First-principles data

PBEsol on HSE06 geometries run on monoclinic HfO2 in P21/c, W–vacancy defect pair (WHf–VO), charge +1, spin 1/2, on the O site with 4 Hf at a mean 2.20 Å, about C1 symmetry, nucleus: Hf with 7 O at 2.03 to 2.25 Å, 3.34 Å from the atom with the most spin (remark: hardly checked against measurements for such a metal; the isotropic part lacks core polarization) finished: isotropic hyperfine coupling constant of ¹⁷⁷Hf = 10.8 MHz, ¹⁷⁷Hf dipolar HFC A_dip (A∥ = A_iso + 2A_dip) = 0.50 MHz